compound  symmetry  case  functional  remark  result
FeZrBr6  C2/m  Te substituting for Br (site 2 of 2), 1 in 24  TASK  -  net magnetic moment of the simulation cell (spin only) 1 Bohr magnetons
Cs1 Hg1 Rb1 Sn1  Amm2  neutral Hg vacancy, 32-atom cell  r²SCAN  doubtful  net magnetic moment of the simulation cell (spin only) 0.500 Bohr magnetons; maximum atom-resolved spin moment 0.063 Bohr magnetons